Simulation summary

crystal, symmetry, case, functional, remark, result
brownmillerite-type Sr2In2O5, -, "substitutional N on the O site, Wyckoff position 4b at (0.25, 0.62, 0.39), most favourable chemical potential limit for the defect", r2SCAN with HSE06 band edges, -, formation energy with Fermi level at valence band top (charge +2) 3.46 eV; formation energy with Fermi level at valence band top (charge 0) 2.68 eV; formation energy with Fermi level at valence band top (charge -1) 3.59 eV
Sr2GeO4 (strontium orthogermanate), P2_1/c, "Ge interstitial, growth conditions giving the lowest defect formation energy", r2SCAN with HSE06 band edges, further charges may be stable, formation energy with Fermi level at valence band top (charge -2) 13.43 eV
2H-YCuO2, P6_3/mmc, "substitutional Mg on the Y site, growth conditions giving the lowest defect formation energy", r2SCAN with HSE06 band edges, further charges may be stable, formation energy with Fermi level at valence band top (charge 0) 1.48 eV; formation energy with Fermi level at valence band top (charge -1) 2.20 eV
MgZnSeS, R3m, "S-on-Se antisite, growth conditions giving the lowest defect formation energy", r2SCAN with HSE06 band edges, -, formation energy with Fermi level at valence band top (charge 0) 0.12 eV
C4H7ClN2Na2O4S, Imma, "O monovacancy, Wyckoff site 8h, x = 0, y = 0.08, z = 0.65, in equilibrium with the competing phases the compound would decompose into", r2SCAN+rVV10 with HSE06 band edges, -, formation energy with Fermi level at valence band top (charge 0) 1.24 eV
CdInPSe, R3m, "H interstitial, growth conditions giving the lowest defect formation energy", r2SCAN+rVV10 with HSE06 band edges, -, formation energy with Fermi level at valence band top (charge +1) 0.63 eV; formation energy with Fermi level at valence band top (charge 0) 1.98 eV; formation energy with Fermi level at valence band top (charge -1) 3.46 eV
SrZr4(AsO4)6, R-3, "Sr monovacancy, growth conditions giving the lowest defect formation energy", r2SCAN with HSE06 band edges, -, formation energy with Fermi level at valence band top (charge +2) 2.30 eV; formation energy with Fermi level at valence band top (charge +1) 2.53 eV; formation energy with Fermi level at valence band top (charge -1) 4.87 eV; formation energy with Fermi level at valence band top (charge -2) 6.59 eV
α-arsenic telluride, C2/m, "substitutional Hf on the As site, 4i site at (0.29, 0, 0.86), under the growth conditions most favorable for the defect", r2SCAN+rVV10 with HSE06 band edges, -, formation energy with Fermi level at valence band top (charge +1) 0.14 eV; formation energy with Fermi level at valence band top (charge 0) 0.90 eV; formation energy with Fermi level at valence band top (charge -1) 1.76 eV